Calculated properties

r2SCAN+rVV10 gives (H3O)8NiSn3Cl24·32H2O (space group P-1) a formation energy from the elements of -1.07 eV/atom.
r2SCAN predicts that Na2Pd3P (space group P4332) has a formation energy from the elements of -0.55 eV/atom.
r2SCAN predicts that Mo3Au2N2 (space group P-3m1, no. 164) has a formation energy from the elements of -0.23 eV/atom.
r2SCAN gives N-Nb2O5 a formation energy from the elements of -2.90 eV/atom. Experiment gives Nb2O5 (monoclinic) a formation enthalpy of -1897 kJ/mol, or -2.809 eV/atom (298 K).
r2SCAN gives VNiSi (space group P-62m, no. 189) (no spin) a formation energy from the elements of -0.56 eV/atom.
r2SCAN predicts that TbY3Al8 (space group R3m, no. 160) has a formation energy from the elements of -0.58 eV/atom.
r2SCAN predicts that MgZn2-type ZrRu2 has a formation energy from the elements of -0.40 eV/atom.
r2SCAN+U gives K2NaMoO5 (space group Pbcm) a formation energy from the elements of -1.87 eV/atom.
r2SCAN gives Ti2AlGe3 (space group Amm2, no. 38) a formation energy from the elements of -0.47 eV/atom.
r2SCAN+U gives Ni5OF8 (space group Immm) a formation energy from the elements of -2.10 eV/atom.
PBEsol predicts that Li3Ta8Ir8Al3Sn5 (space group Pmm2, no. 25) has a formation energy from the elements of -0.57 eV/atom.
r2SCAN gives CsSiTe2 (space group P42/nmc) a formation energy from the elements of -0.66 eV/atom.
r2SCAN+rVV10 predicts that BeSnF4 (space group P3, no. 143) has a formation energy from the elements of -2.94 eV/atom.
r2SCAN predicts that K4Li3Tl2Ga3F18 (space group Immm, no. 71) has a formation energy from the elements of -2.95 eV/atom.
r2SCAN+rVV10 gives VGaAl2 (space group I-4m2) a formation energy from the elements of -0.31 eV/atom.
HSE06+D3 gives PtCO3 (space group P2_1/m, no. 11) a formation energy from the elements of -0.78 eV/atom.
r2SCAN gives Ta6B4C5 (space group C2/m) (no spin) a formation energy from the elements of -0.55 eV/atom.
HSEsol predicts that Rb6BaCa4Zr3O14 (space group C2, no. 5) has a formation energy from the elements of -2.69 eV/atom.
r2SCAN gives MgSc2SnN4 (space group I4/mmm, no. 139) a formation energy from the elements of -1.25 eV/atom.
r2SCAN+rVV10 gives BaPaN2 (space group Fd-3m, no. 227) a formation energy from the elements of -1.52 eV/atom.
HSE06 gives HfB4O8 (space group Pnma) a formation energy from the elements of -2.72 eV/atom.
r2SCAN gives Mn5FeCr6N12 (space group P4/mmm, no. 123) a formation energy from the elements of -0.66 eV/atom.
r2SCAN predicts that CaLa8Ru27Si17C (space group Cm, no. 8) has a formation energy from the elements of -0.62 eV/atom.
r2SCAN gives chalcopyrite MgSiAs2 a formation energy from the elements of -0.42 eV/atom.